MACE-MPA-0 (machine-learned potential) predicts that Cu3Ir2Pt (P-6m2, #187) has an elastic constant C44 of 54.93 GPa, a Poisson's ratio (Hill average) of 0.340, a longitudinal speed of sound in a polycrystal of 4.517 km/s, a transverse speed of sound in a polycrystal of 2.225 km/s and an elastic Debye temperature of 312.1 K.
PET-OMAD-S+D3(BJ) (machine-learned potential) gives Mo3S2SeTe3 (Cm) (remark: without LO-TO splitting) a highest zone-center phonon of 405 cm-1.